Simulation summary

With r²SCAN, we obtain for a substitutional nitrogen impurity (N_O) in low-density (5.24 g cm⁻³) amorphous InGaZnO4 (O site, first shell in the undefected cell: 2 Ga at 1.86, 1.90 Å + 2 Zn at 2.03, 2.27 Å) (remark: a learned potential made the glass; not checked against measurements, and a related check on crystals missed; the RPA puts such levels lower in energy; one site in one model; includes a lasting rearrangement of the glass) a transition level below conduction band (+1/-1) of 1.23 eV.